Calculated properties

[r2SCAN+rVV10] Sc- and F-doped o-ZrO2 (Pca2₁), Sc on 6.25% of cation sites and F on 3.12% of anion sites, zero stress, single Zr30Sc2O62F2 SQS, homogeneous polarization switching via Pbcm, O ions crossing the cation planes: mean displacement of the anion sublattice relative to the cation sublattice = 0.700 Å, average effective charge carried by an anion during switching = -1.95 e
[HSE06-D3//r2SCAN+rVV10] H2S adsorbed on a bare Cu2O(111) slab, molecular adsorbate, areal density 0.81 nm⁻² (remark: not checked against measurements; distant slab atoms move, so it may depend on the cell's size; the surface is metastable, as it has a lower form): E_ads (negative for stable adsorption) = -1.35 eV
[r2SCAN+rVV10] (Ga, H) co-doped rutile TiO2 (1 Ti-site Ga and 1 interstitial H in 16 f.u.), most stable configuration found, cell and ions fully relaxed, P1 symmetry, ideal rutile axes (a ≤ b) (remark: not checked against measurements; the rutile cell can't hold a distortion that may lower it): lattice constant a = 4.558 Å, cell length b = 4.627 Å, c-axis length = 2.954 Å, volume per f.u. = 31.15 Å³, max. cell-angle deviation from 90° = 0.4 deg
[RPBE//rev-vdW-DF2] NH3 adsorbed on Mo(110) precovered with 1.7 (Cp) per nm², 1.75 nm² cell (remark: the same calculation in rev-vdW-DF2 missed its lab check on clean surfaces; the clean surface's cell may differ in width): change in adsorption energy relative to the clean surface (positive = weaker binding) = 0.30 eV
[r2SCAN+rVV10] a free-standing (011) film of 8 cation layers cut from polar orthorhombic (Pca21) Hf0.5Zr0.5O2, polar axis c, Hf and Zr in alternate planes, with 1 × (O replaced by N on the positive face and H⁺ added on the negative face) per 37 Å² cell (remark: not checked against measurements; sensitive to the arrangement of H): E_vac at the face with positive polarisation charge referenced to E_vac at the face with negative polarisation charge = 0.26 eV
[HSE06] C (space group Fd-3m), point defect F_i (remark: a lower state may be missing; not converged with the cell's size; the host's gap may be too narrow; this method missed its lab check): acceptor ionization energy (0/-) = 5.01 eV, (0/-) charge transition level below the CBM = 0.29 eV
[r2SCAN + a Boltzmann size-effect model] ScCu2 (space group I4/mmm), single-crystalline, (101) top surface, I ∥ [010], specularity parameter p = 0 at all surfaces (remark: not checked against measurements; its bulk resistivity comes from a calculation that missed its lab check): ρ(295 K) of a square wire, w = h = 5 nm = 30.3 micro-ohm cm, ρ(295 K) of a square wire, w = h = 10 nm = 21.1 micro-ohm cm, ρ(295 K) of a square wire, w = h = 20 nm = 16.4 micro-ohm cm
[PBEsol] Ru_n cluster (n = 3) adsorbed on a 1T-phase SnS2 monolayer, unreacted with the surface (remark: the same calculation in r2SCAN+rVV10 missed its lab check; a much lower form may have been missed; rests on an intact structure that is metastable against reacting with the surface; its magnetic state differs between methods; the flat form isn't level): energy of the heaped or upright form less the flat-lying form = 0.79 eV
[r²SCAN] host Ga-O bond close to the interface of an amorphous Al2O3 film on amorphous In3GaZn2O8, 0.4 Å into the amorphous Al2O3 from interface 1, total charge 0, reaction: Ga-O + HF → Ga-F + H-O (remark: one path at one site in one model; the end is hardly a minimum; not checked against measurements): activation energy of the reverse reaction = 0.03 eV, reaction energy = 0.20 eV
[LC-ωPBE-D3(BJ)/SMD//B3LYP-D4] the aqueous cleavage of the Sc-O bond of Sc(OH)2(H2O)-OSc(OH)2(H2O) (a cluster model of Sc2O3) by HF2⁻, 3 further explicit waters, etchant at 1 mol/L, a path on which the metal first binds the new group (remark: this method missed its lab check; the metal has fewer neighbors than in many solids, so may react far more easily than its film; the metal may hold too few waters; ωB97M-V's barriers on metals are below measured ones; forms with a further bridge, which can be much lower, were left out): Gibbs energy of activation at 25 °C taken as the largest increase from the reactants or any preceding minimum = 51.4 kJ/mol, log10 of the pseudo-first-order Eyring rate constant per bond in s⁻¹ at 25 °C and 1 mol/L etchant = 3.8
[rev-vdW-DF2] surface step SiO(ads) → O(ads) + Si(ads) on TaSi2(10-12) with Si termination (remark: this method missed its lab check): activation barrier relative to the adsorbed reactant = 0.41 eV, apparent activation barrier, referenced to the gas-phase reactant = -2.27 eV
[PBEsol ΔSCF on r2SCAN+rVV10 geometries] clean amorphous InGaZnO4 surface, surface Zn atom (bonded to 3 O, and to Cl of the adsorbate; 1.5 Å below the adsorbate-free surface's top heavy atom; one of 2 alike) beside reacted HCl (split into Cl (on Zn) and H (on O)), adsorbed at an areal density of 0.86/nm² (remark: its lab check passed, but had no case like this; one small patch, and a learned potential made the glass; other products may be lower): Zn 2p3/2 chemical shift referenced to the substrate's own Zn 2p3/2 line = 0.36 eV